Simulation summary

Task: estimate the transition-state theory on r²SCAN+rVV10 result for the reaction Si2H5* → SiH(SiH3)* + H* (decomposition of an adsorbed fragment; the group's H moves to a surface Si atom that is two bonds from its site, and its Si atom bonds to a surface Si atom that is two bonds from its site) at the two atoms of one dimer (Si-Si2H5 and Si-H) on otherwise clean silicon (001)-(2×1) surface (in-plane supercell area 2.36 nm²) (remark: this method missed its lab check on barriers; a bare dimer is flat rather than buckled in some state; a lower path may exist; other bonds change too).
Answer: log10 of the rate constant in s⁻¹ at 400 °C 6.8, log10 of the rate constant in s⁻¹ at 600 °C 8.5, log10 of the rate constant in s⁻¹ at 800 °C 9.6 and log10 of the rate constant in s⁻¹ at 1000 °C 10.3

Task: estimate the harmonic transition-state theory on RPBE//rev-vdW-DF2 result for the reaction CHC(O)CHCO* + O* → CC(O)CHCO* + OH* on Ru(10-11).
Answer: log10 of the forward rate constant in s⁻¹ at 200 °C, per site at unit coverages -2.9, log10 of the forward rate constant in s⁻¹ at 300 °C, per site at unit coverages -0.1, log10 of the forward rate constant in s⁻¹ at 400 °C, per site at unit coverages 1.8 and log10 of the reverse reaction rate per site in s⁻¹ at unit coverages and 300 °C 2.2

Q: What does r²SCAN-D4/SMD//B3LYP-D4 with no outer waters give for the aqueous equilibrium [HfF4(H2O)2] + F⁻ ⇌ [HfF5(H2O)2]⁻ (remark: the same calculation in ωB97M-V/SMD missed its lab check; the method's mean absolute error on like measurements is 8.8 log units)?
A: The binding constant expressed as log10 K at 25 °C is 16.4.

Q: What does r²SCAN-D4//ωB97X-D3(BJ) give for the dissociative attachment of a free electron to SiHClI₂ (gas phase, products SiHClI⁻ and I) (remark: not checked against measurements)?
A: The thermodynamic threshold (T = 0 K) is 0.54 eV.

Task: estimate the HSE06 result for m-ZrO₂ (P21/c) with 12.5 cat.% Ce clustered on adjacent cation sites (no external stress, supercell composition Zr₂₈Ce₄O₆₄) (remark: not checked against measurements).
Answer: shortest cell edge in the pseudocubic setting 5.206 angstrom, median of the three pseudocubic lattice parameters 5.221 angstrom and max(apc, bpc, cpc) 5.384 angstrom

Q: What does r²SCAN+rVV10 give for H₂ adsorbed on the β-Si₃N₄(0001) surface bearing 6.0 F and 6.0 NH groups per nm² (non-dissociative adsorption, θ = 0.67 nm⁻²)?
A: The surface deformation energy is 0.00 eV, the adsorbate preparation energy is 0.00 eV, the adsorbate-slab interaction energy, excluding deformation energies is -0.07 eV, the nonlocal dispersion contribution to the adsorption energy is -0.04 eV, the ΔZPE_ads is 0.05 eV and the highest harmonic wavenumber of the adsorbate is 4399 cm-1.

Task: estimate the ωB97M-V//ωB97X-D3(BJ) result for the gas-phase dissociation CoMe2⁺ → CoMe⁺ + CH3 (remark: not checked against measurements).
Answer: fragmentation energy at 0 K 1.95 eV

Q: What does RPBE + Boltzmann transport give for ZrNi₂Al₅ (No. 139) (remark: the same calculation in r2SCAN missed its lab check)?
A: The electrical resistivity due to phonon scattering at 673 K, current along a is 29.7 micro-ohm cm, the ρph along the c axis at 673 K is 66.4 micro-ohm cm and the directionally averaged electron-phonon resistivity at 673 K is 36.4 micro-ohm cm.

Q: What does PBEsol + Landauer transport give for Ru substituting for Al at the Σ3 (112)[1-10] symmetric tilt grain boundary in CsCl-type NiAl (4.98 solute atoms per nm²) (remark: the same calculation in r2SCAN missed its lab check on pure metals' clean boundaries; a lower, rearranged form isn't counted; the solute changed the boundary's structure; may not be converged)?
A: The impurity-induced excess boundary resistance (resistance × area) is 0.724 fΩ m², the RA product is 1.00 fΩ m², the mean probability of electron backscattering at the interface is 51.3 % and the Landauer conductance divided by cross-sectional area is 0.5110 ×10¹⁵ S/m².

Q: What does r2SCAN give for the 96 O atoms in amorphous In-Zn oxide (In:Zn = 2:1) (defect-free, quenched sample 2) (remark: not checked against measurements; a learned potential made the glass)?
A: The site-to-site standard deviation of the initial-state oxygen 1s core-level shift is 0.33 eV, the min. O 1s ΔEB (initial state, vs. mean) is -0.87 eV and the largest positive deviation of the initial-state O 1s core-electron binding energy (CEBE) from its mean over the atoms is 0.72 eV.

Task: estimate the BEEF-vdW on rescaled rev-vdW-DF2 geometries result for Pt in place of one Ti atom 4.2 Å below the Al-terminated γ-TiAl(110) surface (indices of the four-atom cell) (remark: the same calculation in rev-vdW-DF2 missed its lab check on pure metals).
Answer: substitutional formation energy E_form (Pt supplied by solid platinum, Ti removed to solid titanium) -0.77 eV

Q: What does HSE06 on r²SCAN geometries give for an O atom (neighbours Ga at 1.91 Å (which has 3 O), Ga at 2.00 Å (5 O), Zn at 2.05 Å (4 O), Zn at 2.17 Å (4 O); 3.16 Å from the defect) at an O vacancy (charge +1; the missing O was bonded to 1 In, 1 Ga and 2 Zn; nearest metals Ga at 1.6 Å, Zn at 1.9 Å, Zn at 2.3 Å, In at 2.7 Å and Ga at 3.5 Å) in amorphous InGaZnO_x (In/Ga/Zn molar ratio 1/3/2) (remark: not checked against measurements; a learned potential made the glass; this form is never the stable one in HSE06)?
A: The Fermi contact coupling A_iso of ¹⁷O is -42.7 MHz, the ¹⁷O hyperfine coupling Axx (smallest-magnitude principal value) is -32.3 MHz, the ¹⁷O hyperfine tensor eigenvalue of second-largest magnitude is -32.6 MHz and the largest-magnitude principal value of the ¹⁷O hyperfine tensor is -63.2 MHz.

Q: What does r²SCAN+rVV10 give for (001) surface of hydroxylated monoclinic HfO₂, 7.6 bridging OH groups per nm², following adsorption of 3.8 HCl per nm² (1.05 nm² slab cell) (remark: from a provisional projection)?
A: The ICOHP_avg,before of retained Hf–O back bonds for surface Hf that ends up bonded to 1 added Cl is -5.05 eV and the mean ICOHP of the intact Hf–O back bonds after modification, for surface Hf bonded to 1 added Cl is -4.51 eV.

Task: estimate the LAK ΔSCF on r²SCAN geometries result for an In atom (neighbours O at 2.07, 2.09, 2.11, 2.11 and 2.23 Å; nearest metal Zn at 3.10 Å) in amorphous In-Zn-O with In:Zn = 5:1 (sample 2, generated by quenching, no defect introduced) (remark: not checked against measurements; a learned potential made the glass).
Answer: In 3d core-level binding energy shift relative to the In average in the defect-free film 0.03 eV

Task: estimate the transition-state theory on rev-vdW-DF2//r²SCAN+rVV10 result for the reaction [C4H7O]* + MoCl5 → Cl* + [C4H7O]MoCl4* at a full inhibitor layer of butanal (bound by butanal → C4H7O* + ½ H2; 5.6 per nm²) on TiN (100), bare (1.78 nm² periodic slab, gas held at 10 Pa) (remark: not checked against measurements; each molecule is taken to wait as the bound ion; from a constrained structure, not a true saddle; the adsorbed precursor is ionized, so this holds only at about one per cell; the top may be a constrained point on the way into the layer; with estimated vibrations).
Answer: kB T² d ln k/dT for the reaction from the adsorbed state at 400 °C 1.68 eV and lg(k/s⁻¹) for the reaction starting from the adsorbed state, 400 °C -0.4

Task: estimate the ωB97X-D3(BJ) result for gaseous MoF5Cl⁺ (doublet, cation of: chloropentafluoromolybdenum).
Answer: shortest distance from the central molybdenum atom to a ligand fluorine atom 1.752 angstrom, maximum centre-to-ligand Mo–F distance 1.786 angstrom, R_Mo–Cl 2.703 angstrom, minimum Cl-Mo-F angle 77 degrees, widest angle at molybdenum between Mo–Cl and Mo–F bonds 180 degrees and minimum F-Mo-F angle 88 degrees